Computed values

* AsMgPt(1 1 0) surface [F-43m, No. 216], slab thickness = 10.7 Å: DFT (LDA) work function Φ 4.28 eV
* AlPd2Sr(0 1 0) surface [Pmmn, No. 59], slab thickness = 6.9 Å: mBEEF work function Φ 3.56 eV
* Ag2FeLa5(0 1 0) surface [Pbam, No. 55], slab thickness = 18.3 Å: AM05 work function Φ 2.30 eV
* Ta2N [P-31m], (11-20) surface, 5.3 Å film: DFT (r2SCAN) work function Φ 3.92 eV
* Sc5Bi4Se, (001) film, about 15 Å thick (on the ordered crystal's own axes), with In for the outermost Bi: optPBE-vdW work function Φ 4.60 eV
* CLa6N2(0 0 1) surface [P-1, No. 2], slab thickness = 8.3 Å: hybrid DFT (HSE06) work function Φ 2.53 eV
* Cu3Ni(0 0 1) surface [Pmmn, No. 59], slab thickness = 17.2 Å: DFT-PBEsol work function Φ 4.89 eV
* NiAl2 [I4/mmm], (100) surface, 8.0 Å film: DFT-PBEsol work function Φ 4.65 eV
* Co5CuPt6, (010) slab, approximately 11 Å in thickness, {110}-oriented with respect to the parent tetragonal axes: optB88-vdW work function Φ 5.22 eV
* CoMo2NiSi2(11-20) surface [R3m, No. 160], slab thickness = 7.7 Å: DFT (r2SCAN) work function Φ 4.67 eV
* Hg2U(10-10) surface [P6/mmm, No. 191], slab thickness = 13.2 Å: DFT (r2SCAN) work function Φ 4.36 eV
* PdZn5(10-10) surface [P-62m, No. 189], slab thickness = 12.2 Å: hybrid DFT (HSE06) work function Φ 3.92 eV
* MgZn4Zr5(1 1 0) surface [P4/mmm, No. 123], slab thickness = 9.4 Å: DFT-PBEsol work function Φ 4.05 eV
* Ag6Pt5, (100) slab, ≈9-Å-thick layer, film plane {211} in the underlying cubic frame, outermost Pt exchanged for Au: hybrid DFT (HSE06) (remark: doubtful) work function Φ 4.73 eV
* Y5ScAl4 [P4/mmm], (110) surface, 10.1 Å film: DFT (r2SCAN) work function Φ 3.35 eV
* N4Nb2WZr(11-20) surface [P3m1, No. 156], slab thickness = 4.5 Å: DFT (r2SCAN) work function Φ 3.88 eV
* Al4NiRh2(0001) surface [R-3m, No. 166], slab thickness = 13.3 Å: r2SCAN+rVV10 work function Φ 4.40 eV
* SrPtGa3 [I4mm], (100) surface, 8.7 Å film: hybrid DFT (HSE06) work function Φ 3.81 eV
* USb [Fm-3m], (001) surface, 18.3 Å film: DFT (r2SCAN) (remark: doubtful: the cell isn't fully relaxed) work function Φ 3.75 eV
* AuPdSn2Sr(1 0 0) surface [P4/nmm, No. 129], slab thickness = 7.0 Å: DFT (r2SCAN) work function Φ 3.81 eV
* AsCaPt(11-20) surface [P-6m2, No. 187], slab thickness = 8.4 Å: MVS work function Φ 4.14 eV
* Ni5Ta(1 0 0) surface [C2/m, No. 12], slab thickness = 7.6 Å: hybrid DFT (HSE06) work function Φ 4.59 eV
* Ag9Cu [Pmmm], (110) surface, 6.9 Å film: DFT-PBEsol (remark: doubtful) work function Φ 4.64 eV
* Ge3MgSr(0 0 1) surface [Cmcm, No. 63], slab thickness = 6.1 Å: TASK work function Φ 3.71 eV
* BaGePd2(11-20) surface [P6_3/mmc, No. 194], slab thickness = 8.8 Å: vdW-DF3-opt1 work function Φ 3.40 eV
* CrNaSe2(11-20) surface [R3m, No. 160], slab thickness = 5.6 Å: rMS-RPBEl work function Φ 4.15 eV
* Al5NiRh2Ru2, (110) slab, thickness t ≈ 8 Å: hybrid DFT (HSE06) work function Φ 4.80 eV
* Mg5Pt3(1 0 1) surface [I4/mcm, No. 140], slab thickness = 7.0 Å: DFT (LDA) work function Φ 3.46 eV
* CuRuZn2(1 1 0) surface [Fm-3m, No. 225], slab thickness = 8.3 Å: rev-vdW-DF2 work function Φ 4.78 eV
* GeMoZr(1 0 0) surface [Pnma, No. 62], slab thickness = 14.0 Å: r2SCAN+rVV10 work function Φ 3.15 eV
* Co3Ga2Ge2(1 0 0) surface [Immm, No. 71], slab thickness = 3.9 Å: hybrid DFT (HSE06) work function Φ 4.76 eV
* Ga2PdSc4Zn, (11-20) slab, ≈9-Å-thick layer, film plane {110} in the underlying cubic frame, outermost Ga exchanged for Sn: DFT-PBEsol work function Φ 4.16 eV